Simulation summary

formula, system, functional, remark, result
"TiN(111), with a full layer of O in the places of the next N, and H on one O in three", "reaction O-H* + Hf(MeCp)2Me(OMe) → O-Hf(MeCp)2(OMe)* + CH4 (Hf(MeCp)2Me(OMe) = methoxo(methyl)bis(methylcyclopentadienyl)hafnium), 1.62 nm² cell, gas at 10 Pa", transition-state theory on optB88-vdW//r²SCAN+rVV10, r2SCAN+rVV10 missed its lab check on sticking probabilities; a lower path may exist, "log10 of the site-normalised net rate (s⁻¹) at 150 °C, parallel reactions not considered 1.2; log10 of the site-normalised net rate (s⁻¹) at 250 °C, parallel reactions not considered 0.4; log10 of the site-normalised net rate (s⁻¹) at 350 °C, parallel reactions not considered -0.2; log10 of the site-normalised net rate (s⁻¹) at 450 °C, parallel reactions not considered -0.7"
bare amorphous HfO2, "reaction Ru(tmm)(CO)3 → Ru(tmm)(CO)2* + CO (Ru(tmm)(CO)3 = tricarbonyl(trimethylenemethane)ruthenium) at a full inhibitor layer of butanethiol (bound by BuSH → C4H9S* + H*; 0.8 per nm²), 1.19 nm² cell, gas at 10 Pa", transition-state theory on HSE06-D3(BJ)//r²SCAN+rVV10, "not checked against measurements; from a constrained structure, not a true saddle; one patch of a glass that a learned potential made; with estimated vibrations", "log10 of the site-normalised net rate (s⁻¹) at 150 °C, parallel reactions not considered -14.2; log10 of the site-normalised net rate (s⁻¹) at 250 °C, parallel reactions not considered -10.6; log10 of the site-normalised net rate (s⁻¹) at 350 °C, parallel reactions not considered -9.0"
"amorphous SiO2 with 4.1 OH per nm², carrying the product of O-H* + Mo(MeCp)(CO)2(NO) → O-Mo(CO)2(NO)* + MeCpH", "reaction Mo(CO)2(NO)* + H2 → Mo(CO)(NO)(H2)* + CO, surface cell area 1.45 nm², p = 10 Pa", transition-state theory on HSE06-D3(BJ)//r²SCAN+rVV10, not checked against measurements; one patch of a glass that a learned potential made; the saddle may be that of another motion; the slab has a lower form, "log10 of the site-normalised net rate (s⁻¹) at 150 °C, parallel reactions not considered -11.6; log10 of the site-normalised net rate (s⁻¹) at 250 °C, parallel reactions not considered -8.7; log10 of the site-normalised net rate (s⁻¹) at 350 °C, parallel reactions not considered -6.8; log10 of the site-normalised net rate (s⁻¹) at 450 °C, parallel reactions not considered -5.4"
clean (110) facet of W, "reaction MoOCl4 → MoOCl3* + Cl* at a full inhibitor layer of aniline (bound by aniline → C6H6N* + ½ H2; 2.7 per nm²), less one molecule per cell,, surface cell area 1.48 nm², p = 10 Pa", transition-state theory on r²SCAN+rVV10, "not checked against measurements; from a constrained structure, not a true saddle; the product can fall back, so it assumes a further step that takes 1 s; with estimated vibrations", "log10 of the site-normalised net rate (s⁻¹) at 250 °C, parallel reactions not considered -1.6; log10 of the site-normalised net rate (s⁻¹) at 400 °C, parallel reactions not considered -1.3; log10 of the site-normalised net rate (s⁻¹) at 550 °C, parallel reactions not considered -1.0"
"Si₀.₅Ge₀.₅(100) with Si–Ge dimers each carrying OH on the Si and H on the Ge, the OH alternating sides along the row", "reaction O-[C3H9Si]* + Hf(NMe2)4 → O-Hf(NMe2)3* + [C3H9Si]NMe2 (Hf(NMe2)4 = tetrakis(dimethylamido)hafnium) at a full inhibitor layer of (dimethylamino)trimethylsilane (bound by SiMe3(NMe2) + H* → SiC3H9* + C2H7N; 3.3 per nm²), less one molecule per cell,, surface cell area 1.22 nm², p = 10 Pa", transition-state theory on HSE06-D3(BJ)//r²SCAN+rVV10, "not checked against measurements; from a constrained structure, not a true saddle; one random arrangement of the alloy; with estimated vibrations", "log10 of the site-normalised net rate (s⁻¹) at 150 °C, parallel reactions not considered -27.1; log10 of the site-normalised net rate (s⁻¹) at 250 °C, parallel reactions not considered -23.2; log10 of the site-normalised net rate (s⁻¹) at 350 °C, parallel reactions not considered -20.5"
"native oxide of molybdenum, modeled as amorphous MoO₃ with 4.1 OH per nm²", "reaction Ru(tmm)(CO)3 → Ru(tmm)(CO)2* + CO (Ru(tmm)(CO)3 = tricarbonyl(trimethylenemethane)ruthenium) at a full inhibitor layer of pyridine (bound by pyridine → C5H4N* + H*; 2.0 per nm²), surface cell area 1.46 nm², p = 10 Pa", transition-state theory on rev-vdW-DF2//r²SCAN+rVV10, not checked against measurements; a structure isn't fully relaxed; its electronic state is in doubt; one patch of a glass that a learned potential made; with estimated vibrations, "log10 of the site-normalised net rate (s⁻¹) at 150 °C, parallel reactions not considered -11.5; log10 of the site-normalised net rate (s⁻¹) at 250 °C, parallel reactions not considered -9.2; log10 of the site-normalised net rate (s⁻¹) at 350 °C, parallel reactions not considered -7.7"
NH₂- and H-passivated Si(100)-(2×1) with one of each on every dimer and the NH₂ groups lined up on a single side of the row, "reaction N-H* + Ru(tmm)(CO)3 → N-Ru(CO)3(tmm·H)* (Ru(tmm)(CO)3 = tricarbonyl(trimethylenemethane)ruthenium), surface cell area 1.18 nm², p = 10 Pa", transition-state theory on optB88-vdW//r²SCAN+rVV10, "r2SCAN+rVV10 missed its lab check on sticking probabilities; the product can fall back, so it assumes a further step that takes 1 s; the saddle may be that of another motion; with estimated vibrations", "log10 of the site-normalised net rate (s⁻¹) at 150 °C, parallel reactions not considered -12.7; log10 of the site-normalised net rate (s⁻¹) at 250 °C, parallel reactions not considered -13.0; log10 of the site-normalised net rate (s⁻¹) at 350 °C, parallel reactions not considered -13.2; log10 of the site-normalised net rate (s⁻¹) at 450 °C, parallel reactions not considered -13.4"
bare Cu(111), "reaction C5H7N2* + H2 → IMe + H* at a full inhibitor layer of 1,3-dimethylimidazol-2-ylidene (bound by IMe → C5H7N2* + ½ H2; 3.4 per nm²), 1.48 nm² cell, gas at 10 Pa", transition-state theory on optB88-vdW//r²SCAN+rVV10, r2SCAN+rVV10 missed its lab check on layers' densities and losses; a higher saddle may lie on the way; the loss may only thin the layer, "log10 of the site-normalised net rate (s⁻¹) at 150 °C, parallel reactions not considered -8.4; log10 of the site-normalised net rate (s⁻¹) at 250 °C, parallel reactions not considered -6.2; log10 of the site-normalised net rate (s⁻¹) at 350 °C, parallel reactions not considered -4.7; log10 of the site-normalised net rate (s⁻¹) at 450 °C, parallel reactions not considered -3.6"
(0001) facet of wurtzite-type ZnO bearing 5.6 bridging hydroxyl (OH) groups per square nanometer, "reaction HfCl4 → HfCl3* + Cl* at a full inhibitor layer of butanethiol (bound by BuSH + OH* → C4H9S* + H2O; 5.5 per nm²), surface cell area 1.44 nm², p = 10 Pa", transition-state theory on rev-vdW-DF2//r²SCAN+rVV10, "not checked against measurements; a higher saddle may lie on the way; an unconfirmed saddle; in the adsorbed product the ligand only bridges to the surface; other bonds change too; the polar slab has an unscreened field; the product can fall back, so it assumes a further step that takes 1 s; with estimated vibrations", "log10 of the site-normalised net rate (s⁻¹) at 150 °C, parallel reactions not considered -38.0; log10 of the site-normalised net rate (s⁻¹) at 250 °C, parallel reactions not considered -33.3; log10 of the site-normalised net rate (s⁻¹) at 350 °C, parallel reactions not considered -30.1"
bare (100) face of TiC, "reaction Ru(tmm)(CO)3 → Ru(tmm)(CO)2* + CO* (Ru(tmm)(CO)3 = tricarbonyl(trimethylenemethane)ruthenium) at a full inhibitor layer of butanethiol (bound by BuSH → C4H9S* + H*; 2.5 per nm²), less one molecule per cell,, surface cell area 1.21 nm², p = 10 Pa", transition-state theory on optB88-vdW//r²SCAN+rVV10, "not checked against measurements; the product can fall back, so it assumes a further step that takes 1 s; with estimated vibrations", "log10 of the site-normalised net rate (s⁻¹) at 150 °C, parallel reactions not considered -11.7; log10 of the site-normalised net rate (s⁻¹) at 250 °C, parallel reactions not considered -11.1; log10 of the site-normalised net rate (s⁻¹) at 350 °C, parallel reactions not considered -11.7"
clean (0001) facet of Ru, "reaction [C6H5O]* + Ru(tmm)(CO)3 → [C6H5O]Ru(tmm)(CO)2* + CO (Ru(tmm)(CO)3 = tricarbonyl(trimethylenemethane)ruthenium) at a full inhibitor layer of phenol (bound by phenol → C6H5O* + ½ H2; 2.5 per nm²), surface cell area 1.57 nm², p = 10 Pa", transition-state theory on optB88-vdW//r²SCAN+rVV10, not checked against measurements; with estimated vibrations, "log10 of the site-normalised net rate (s⁻¹) at 150 °C, parallel reactions not considered -13.4; log10 of the site-normalised net rate (s⁻¹) at 250 °C, parallel reactions not considered -11.1; log10 of the site-normalised net rate (s⁻¹) at 350 °C, parallel reactions not considered -9.5"
"Ge(100)-(2×1), with one H on each dimer atom", "reaction Ge-H* + MoCl5 → Ge-MoCl4* + HCl, 1.28 nm² cell, gas at 10 Pa", transition-state theory on rev-vdW-DF2//r²SCAN+rVV10, this method missed its lab check on sticking probabilities; an electron probably moves on adsorption, "log10 of the site-normalised net rate (s⁻¹) at 150 °C, parallel reactions not considered 3.7; log10 of the site-normalised net rate (s⁻¹) at 250 °C, parallel reactions not considered 3.1; log10 of the site-normalised net rate (s⁻¹) at 350 °C, parallel reactions not considered 2.7; log10 of the site-normalised net rate (s⁻¹) at 450 °C, parallel reactions not considered 2.4"
clean (0001) facet of Co, "reaction Ru(acac)3 → Ru(acac)2* + acac* (Ru(acac)3 = tris(acetylacetonato)ruthenium), surface cell area 1.47 nm², p = 10 Pa", transition-state theory on optB88-vdW//r²SCAN+rVV10, "r2SCAN+rVV10 missed its lab check on sticking probabilities; crowded by its periodic images; from a constrained structure, not a true saddle; the adsorbed molecule has a nearly broken bond; the product can fall back, so it assumes a further step that takes 1 s; with estimated vibrations", "log10 of the site-normalised net rate (s⁻¹) at 150 °C, parallel reactions not considered 3.9; log10 of the site-normalised net rate (s⁻¹) at 250 °C, parallel reactions not considered 3.1; log10 of the site-normalised net rate (s⁻¹) at 350 °C, parallel reactions not considered 2.4; log10 of the site-normalised net rate (s⁻¹) at 450 °C, parallel reactions not considered 0.6"
bare Mo(110), "reaction Mo(CO)6 → Mo(CO)6* (between the inhibitors) at a full inhibitor layer of 2,2,6,6-tetramethyl-3,5-heptanedione (enol) (bound by Hthd → C11H19O2* + ½ H2; 1.3 per nm²), 1.54 nm² cell, gas at 10 Pa", transition-state theory on r²SCAN+rVV10, "not checked against measurements; from a constrained structure, not a true saddle; the top may be a constrained point on the way into the layer; with estimated vibrations", "log10 of the site-normalised net rate (s⁻¹) at 150 °C, parallel reactions not considered 2.7; log10 of the site-normalised net rate (s⁻¹) at 250 °C, parallel reactions not considered 1.6; log10 of the site-normalised net rate (s⁻¹) at 350 °C, parallel reactions not considered 0.9"
amorphous WO₃ with 4.1 OH per nm² (a model of tungsten's native oxide) on which MoO₂Br₂ has reacted with a surface O-H* to give O-MoO₂Br* and HBr, "reaction MoO2Br* + H2 → MoHO2* + HBr, surface cell area 1.46 nm², p = 10 Pa", transition-state theory on optB88-vdW//r²SCAN+rVV10, not checked against measurements; one patch of a glass that a learned potential made, "log10 of the site-normalised net rate (s⁻¹) at 150 °C, parallel reactions not considered -10.1; log10 of the site-normalised net rate (s⁻¹) at 250 °C, parallel reactions not considered -7.4; log10 of the site-normalised net rate (s⁻¹) at 350 °C, parallel reactions not considered -5.8; log10 of the site-normalised net rate (s⁻¹) at 450 °C, parallel reactions not considered -4.6"
amorphous RuO₂ film on Ru(0001) bearing 3.8 OH/nm² (model of the native oxide on Ru), "reaction O-H* + CoCp2 → O-Co(C5H5)* + CpH (CoCp2 = bis(cyclopentadienyl)cobalt), surface cell area 1.57 nm², p = 10 Pa", transition-state theory on optB88-vdW//r²SCAN+rVV10, r2SCAN+rVV10 missed its lab check on sticking probabilities; an upper limit; crowded by its periodic images; its electronic state is in doubt; one patch of a glass that a learned potential made; the adsorbed molecule is an ion, "log10 of the site-normalised net rate (s⁻¹) at 150 °C, parallel reactions not considered -9.0; log10 of the site-normalised net rate (s⁻¹) at 250 °C, parallel reactions not considered -4.8; log10 of the site-normalised net rate (s⁻¹) at 350 °C, parallel reactions not considered -1.9; log10 of the site-normalised net rate (s⁻¹) at 450 °C, parallel reactions not considered 0.1"